Calculated properties

According to r²SCAN, Ca₆Pt₂Au in Immm, #71 has a principal component of the electric field gradient at the platinum site of -1.32 ×10²¹ V/m², an EFG asymmetry parameter η at the Pt site of 0.56, a principal component of the electric field gradient at the gold site of 2.56 ×10²¹ V/m², an EFG asymmetry parameter η at the Au site of 0.13, an unsigned quadrupole coupling constant (QCC) of Au of 33.8 MHz and a maximum gold nuclear quadrupole resonance (NQR) frequency of 16.9 MHz.
At the r²SCAN level, Mn₂Pd₂PtCu₂ in C2/m, #12 shows a principal component of the electric field gradient at the platinum site of 11.5 ×10²¹ V/m² and an EFG asymmetry parameter η at the Pt site of 0.59.
According to r²SCAN, ScHf₂Pt₂ in P4/mbm, #127 has a principal component of the electric field gradient at the hafnium site of 16.5 ×10²¹ V/m² and an EFG asymmetry parameter η at the Hf site of 0.34.
At the r²SCAN level, AuHfN in R-3m shows a principal component of the electric field gradient at the gold site of -10.4 ×10²¹ V/m², an EFG asymmetry parameter η at the Au site of 0.00, an unsigned quadrupole coupling constant (QCC) of Au of 138 MHz, a maximum gold nuclear quadrupole resonance (NQR) frequency of 69.0 MHz and a principal component of the electric field gradient at the hafnium site of 18.1 ×10²¹ V/m².
According to r²SCAN, Hf₂Pd₃Au in P4mm, #99 has a principal component of the electric field gradient at the gold site of -20.3 ×10²¹ V/m², an EFG asymmetry parameter η at the Au site of 0.00, an unsigned quadrupole coupling constant (QCC) of Au of 269 MHz and a maximum gold nuclear quadrupole resonance (NQR) frequency of 135 MHz.
At the r²SCAN level, ScZrAu2Zn2 in P-3m1 shows a principal component of the electric field gradient at the gold site of 37.8 ×10²¹ V/m², an EFG asymmetry parameter η at the Au site of 0.00, an unsigned quadrupole coupling constant (QCC) of Au of 499 MHz and a maximum gold nuclear quadrupole resonance (NQR) frequency of 250 MHz.
According to r²SCAN, WRh₂Ir in Amm2, #38 has a principal component of the electric field gradient at the iridium site of 5.19 ×10²¹ V/m², an EFG asymmetry parameter η at the Ir site of 0.96, an unsigned quadrupole coupling constant (QCC) of Ir of 102 MHz and a maximum iridium nuclear quadrupole resonance (NQR) frequency of 58.5 MHz.
According to r²SCAN+rVV10, La₃As₂ in R3̄m, #166 has a principal component of the electric field gradient at the arsenic site of 0.94 ×10²¹ V/m², an EFG asymmetry parameter η at the As site of 0.00, an unsigned quadrupole coupling constant (QCC) of As of 7.08 MHz and a maximum arsenic nuclear quadrupole resonance (NQR) frequency of 3.54 MHz.
At the r²SCAN level, AcGeIrO₆ in P3̄1c, #163 shows a principal component of the electric field gradient at the iridium site of -34.2 ×10²¹ V/m², an EFG asymmetry parameter η at the Ir site of 0.00, an unsigned quadrupole coupling constant (QCC) of Ir of 674 MHz and a maximum iridium nuclear quadrupole resonance (NQR) frequency of 337 MHz.
At the r²SCAN level, Ca₂Au₆Zn₃ in R3̄c, #167 shows a principal component of the electric field gradient at the gold site of 16.7 ×10²¹ V/m² and an EFG asymmetry parameter η at the Au site of 0.69.
At the r²SCAN level, Pd₆Pt₂Cu in C2/m, #12 shows a principal component of the electric field gradient at the platinum site of -1.95 ×10²¹ V/m² and an EFG asymmetry parameter η at the Pt site of 0.26.
According to r²SCAN+rVV10, Au₂SbF₈ in C2/m, #12 has a principal component of the electric field gradient at the gold site of -17.7 ×10²¹ V/m², an EFG asymmetry parameter η at the Au site of 0.79, an unsigned quadrupole coupling constant (QCC) of Au of 235 MHz and a maximum gold nuclear quadrupole resonance (NQR) frequency of 129 MHz.
According to r²SCAN, Y₂ScPt₂In₃ in Amm2, #38 has a principal component of the electric field gradient at the platinum site of 28.1 ×10²¹ V/m² and an EFG asymmetry parameter η at the Pt site of 0.26.
At the r²SCAN level, La₂Pt₃Au₄ in Fmmm, #69 shows a principal component of the electric field gradient at the gold site of -22.4 ×10²¹ V/m² and an EFG asymmetry parameter η at the Au site of 0.82.
According to r²SCAN, PtAu₃Sn₆ in P2₁/c, #14 has a principal component of the electric field gradient at the platinum site of 10.7 ×10²¹ V/m² and an EFG asymmetry parameter η at the Pt site of 0.26.
According to r²SCAN, NbCoIrGa in I4̄m2, #119 has a principal component of the electric field gradient at the iridium site of -3.96 ×10²¹ V/m², an EFG asymmetry parameter η at the Ir site of 0.00, an unsigned quadrupole coupling constant (QCC) of Ir of 78.1 MHz and a maximum iridium nuclear quadrupole resonance (NQR) frequency of 39.1 MHz.
According to r²SCAN, MgHfIr₄Zn₂ in P4/mmm, #123 has a principal component of the electric field gradient at the hafnium site of -1.01 ×10²¹ V/m².
According to r²SCAN, BaMg₂AuGa in I4mm, #107 has a principal component of the electric field gradient at the gold site of -14.8 ×10²¹ V/m², an EFG asymmetry parameter η at the Au site of 0.00, an unsigned quadrupole coupling constant (QCC) of Au of 196 MHz and a maximum gold nuclear quadrupole resonance (NQR) frequency of 97.8 MHz.
According to r²SCAN, YPt₄Ag in F4̄3m, #216 has a principal component of the electric field gradient at the platinum site of -19.2 ×10²¹ V/m² and an EFG asymmetry parameter η at the Pt site of 0.00.
At the r²SCAN level, Ir₂Cu in P3̄m1, #164 shows a principal component of the electric field gradient at the iridium site of 2.58 ×10²¹ V/m², an EFG asymmetry parameter η at the Ir site of 0.00, an unsigned quadrupole coupling constant (QCC) of Ir of 51.0 MHz and a maximum iridium nuclear quadrupole resonance (NQR) frequency of 25.5 MHz.
At the r²SCAN level, HfAuZn₂ in P4/mmm, #123 shows a principal component of the electric field gradient at the hafnium site of 6.01 ×10²¹ V/m², an unsigned quadrupole coupling constant (QCC) of Hf of 490 MHz, a maximum hafnium nuclear quadrupole resonance (NQR) frequency of 105 MHz, a principal component of the electric field gradient at the gold site of 7.52 ×10²¹ V/m² and an EFG asymmetry parameter η at the Au site of 0.00.
According to r²SCAN, Mg₃Au₄Al in P4/mmm, #123 has a principal component of the electric field gradient at the gold site of -3.13 ×10²¹ V/m², an EFG asymmetry parameter η at the Au site of 0.25, an unsigned quadrupole coupling constant (QCC) of Au of 41.4 MHz and a maximum gold nuclear quadrupole resonance (NQR) frequency of 20.9 MHz.
At the r²SCAN level, LaIr₂Ga₅ in Immm, #71 shows a principal component of the electric field gradient at the iridium site of -7.43 ×10²¹ V/m² and an EFG asymmetry parameter η at the Ir site of 0.09.
According to r²SCAN, SrAu₆Al in R3̄m, #166 has a principal component of the electric field gradient at the gold site of -12.9 ×10²¹ V/m² and an EFG asymmetry parameter η at the Au site of 0.44.